compound; case; functional; remark; NQCC C_Q for ¹⁷O [MHz]
amorphous InGaZnO4 of low density (5.53 g/cm³); "O atom (bonded to 1 Ga and 2 Zn; to 1 Ga and 3 Zn without the defect; 3.57 Å from the defect) at an O vacancy (charge 0; the missing O was bonded to 1 Ga and 3 Zn; nearest metals Zn at 1.7 Å, Ga at 1.8 Å, Zn at 2.2 Å, Zn at 3.3 Å and Zn at 3.5 Å)"; LAK on r2SCAN geometries; "such values missed their lab check; a learned potential made the glass"; -2.91